Calculated properties

cubic SrSnO3 (Pm-3m) was studied in r²SCAN, where its electron effective mass equals 0.23 m_e.
NiPt4Cu4 (I4/mmm) was studied in r²SCAN, where its plasma frequency equals 3.98 eV, its rms Fermi velocity equals 3.37 ×10⁵ m/s, its resistivity times mean free path equals 12.3 ×10⁻¹⁶ Ω m², its lowest plasma frequency equals 3.97 eV, its highest plasma frequency equals 4.01 eV and its resistivity times mean free path along best axis equals 11.9 ×10⁻¹⁶ Ω m².
Ge4O7Rb2 (P-3m1) was studied in r²SCAN, where its bulk over shear modulus equals 1.82, its longitudinal sound speed equals 4.75 km/s, its transverse sound speed equals 2.68 km/s, its mean sound speed equals 2.98 km/s, its Debye temperature equals 343 K and its minimum lattice thermal conductivity equals 0.84 W/(m K).
Within r²SCAN, Au2CaPd (P4/mmm) is found to have a volume of 18.4 Å³/atom.
Within r2SCAN+U+rVV10, Cl6KMnRh (P312) is found to have a nearest neighbours (Rh–Cl) of 2.35 Å, a nearest neighbours (Mn–Cl) of 2.53 Å and a nearest neighbours (K–Cl) of 3.07 Å.
Ca3AlN3 (Cmcm) was studied in r²SCAN, where its volume equals 15.7 Å³/atom.
BCuSe2 (C2/m) was studied in r²SCAN, where its elastic constant (C46) equals 0.2 GPa.
Al3C3Cr2Mo4 (C2/c) was studied in r²SCAN, where its electrons per atom (filled shells, Mo 4d) equals 5.2, its band centre from the Fermi level (filled shells, Mo 4d) equals -3.55 eV, its electrons per atom (filled shells, Cr 3d) equals 5.1, its band centre from the Fermi level (filled shells, Cr 3d) equals -2.42 eV, its electrons per atom (filled shells, Al 3p) equals 2.2 and its band centre from the Fermi level (filled shells, Al 3p) equals -3.69 eV.
LaFe2Ge2 (I4/mmm) was studied in r²SCAN, where its resistivity times mean free path along worst axis equals 19.6 ×10⁻¹⁶ Ω m² and its spin polarisation of current equals 58 %.
Within r2SCAN+U, double perovskite Ca2FeOsO6 (P21/c) is found to have a Curie temperature of 243 K, a mean field temperature of 442 K, a Curie Weiss temperature of -723 K, a magnon bandwidth of 69 meV, a spin wave stiffness of 214 meV Å² and an exchange stiffness of 1.5 pJ/m. In experiments on it, the Curie temperature is 320 K.
Within r2SCAN+rVV10, (NH4)2PtI6 (Fm-3m) is found to have a volume of 20.2 Å³/atom.
Within r²SCAN, Rh2Sb (Fm-3m) is found to have a mean Bader charge (Rh) of -0.35 e and a mean Bader charge (Sb) of 0.69 e.
AcPt2Si2 (P4/nmm) was studied in r²SCAN, where its width of hyperbolic range equals 0.00 eV and its mean interband ε2 from 800 to 2500 nm equals 31.
Rb6MnSe4 (P63mc) was studied in r2SCAN+rVV10, where its energy above hull equals 0.0 meV/atom, its cohesive energy equals 3.04 eV/atom and its density equals 3.71 g/cm³.
Within r²SCAN, Co5Zr (P6/mmm) is found to have a site moments (Zr) of -0.43 μB.
Cl3Cu3GdH6O6 (P-3m1) was studied in r2SCAN+U, where its electrons per atom (filled shells, O 2p) equals 5.1, its band centre from the valence band top (filled shells, O 2p) equals -3.74 eV, its electrons per atom (filled shells, H 1s) equals 0.3, its band centre from the valence band top (filled shells, H 1s) equals -5.99 eV, its electrons per atom (filled shells, Cl 3p) equals 5.6 and its band centre from the valence band top (filled shells, Cl 3p) equals -0.99 eV.